HISS predicts that BaB2PbO6 in R-3 has a computed smallest direct gap of 5.384 eV.

DD-PBE0 gives monoclinic LiNa₂SbSeS₃ in No. 8 a computed smallest direct gap of 3.261 eV.